{"formula": "ordered Sn0.25Si0.25Ge0.5", "sg": "P6_3mc, hexagonal", "case": "(10-10) slab, H-terminated 14.3 Å slab", "xc": "BLYP", "ionization potential (IP) [eV]": 4.06}
{"formula": "Bi2O2S", "sg": "I4/mmm", "case": "(101) surface, 3.7 Å film", "xc": "HSE06@PBE", "ionization potential (IP) [eV]": 5.81}
{"formula": "Sn2S3Se", "sg": "C2/m", "case": "sheet, 2 layers", "xc": "r²SCAN", "ionization potential (IP) [eV]": 6.58}
{"formula": "w-BN", "sg": "P63mc", "case": "(11-20) surface, 3.8 Å film", "xc": "PBEsol", "ionization potential (IP) [eV]": 6.25}
{"formula": "diamond cubic Sn", "case": "(110) slab, H-terminated 11.7 Å slab", "xc": "r²SCAN+rVV10", "ionization potential (IP) [eV]": 4.65}
{"formula": "K2NiF4-type Ba2SnO4", "case": "(001) slab, 6.6-Å-thick slab", "xc": "HSE06@PBE", "ionization potential (IP) [eV]": 4.88}
{"formula": "fluorite CdF2", "sg": "Fm-3m, cubic", "case": "(111) slab, 9.5-Å-thick slab", "xc": "PBE", "ionization potential (IP) [eV]": 8.29, "experimental value": "CdF2 (Fm-3m): ionisation energy 11.7 eV (photoemission threshold, Ar-sputtered and annealed surface, UPS)"}
{"formula": "Al1 In2 N1 Sb2", "sg": "P3m1, trigonal", "case": "(11-20) slab, 6.2-Å-thick slab", "xc": "PBEsol", "ionization potential (IP) [eV]": 4.78}
{"formula": "ZrTi2SnS8", "sg": "P2", "case": "sheet, 2 layers", "xc": "LDA", "remark": "doubtful: the cells may differ in a second way, such as a distortion that only some of them made, so their differences needn't come from the stated change", "ionization potential (IP) [eV]": 6.34}
{"formula": "Al1 As3 Ga2 In3 P3", "sg": "Cm, monoclinic", "case": "(010) slab, 12.2-Å-thick slab", "xc": "r²SCAN+D3(BJ)", "ionization potential (IP) [eV]": 5.27}
{"formula": "Sc2SeTe2", "sg": "R3m", "case": "sheet, 2 layers", "xc": "PBE+D3(BJ)", "remark": "doubtful", "ionization potential (IP) [eV]": 5.10}
{"formula": "Ge3 Se1 Sn2 Te4", "sg": "Cm, monoclinic", "case": "(010) slab, 8.5-Å-thick slab", "xc": "HSE06", "remark": "doubtful: the k-mesh, or the interpolation on it, may be too coarse", "ionization potential (IP) [eV]": 4.79}
{"formula": "PbSnSTe", "sg": "R3m", "case": "(11-20) surface, 4.4 Å film", "xc": "PBE", "ionization potential (IP) [eV]": 4.71}
{"formula": "Hf1 S4 Sn1", "sg": "C2/m, monoclinic", "case": "2D sheet, 2 layers thick", "xc": "rSCAN", "ionization potential (IP) [eV]": 6.92}
{"formula": "ordered Ga0.5Al0.5N", "sg": "P3m1, trigonal", "case": "(11-20) slab, 7.9-Å-thick slab", "xc": "r²SCAN", "ionization potential (IP) [eV]": 5.93}
{"formula": "Mg1 O1", "sg": "Fm-3m, cubic", "case": "(001) slab, 6.3-Å-thick slab", "xc": "PW91", "ionization potential (IP) [eV]": 5.32, "experimental value": "Mg1 O1 (Fm-3m): ionisation energy 6.7 eV (MIES)"}